When a surface O atom (bonded to 3 La, and to Al of the adsorbate; 0.7 Å below the adsorbate-free surface's top heavy atom) beside the adsorbed product of the step O-H* + AlMe2(OiPr) → O-AlMe(OiPr)* + CH4 on hydroxylated (0001) surface of hexagonal La₂O₃ with 10.0 OH groups per nm² (coverage 0.83 × 10¹⁴ cm⁻²) is calculated with r²SCAN on r²SCAN+rVV10 geometries (remark: one of several forms of this termination; the surface is metastable, as it has a lower form; the product may have lower forms), the net Bader charge of the oxygen atom in the ground state is -1.52 e.
When a cluster of 6 palladium atoms on a bare (101̄0)-oriented wurtzite ZnO substrate (minimum-energy surface-parallel geometry) is calculated with r²SCAN+rVV10, the d_min(Pd-Pd) in the cluster is 2.51 Å, the nearest-neighbour distance to surface O is 1.99 Å, the net atomic charge summed over the cluster, Bader method is 0.12 e, the m_s of the cluster (Hirshfeld, net) is 0.0 Bohr magnetons and the cluster–support adhesion energy, E_adh (gas-phase cluster fixed in the adsorbed geometry as reference, positive for binding) is 8.41 eV.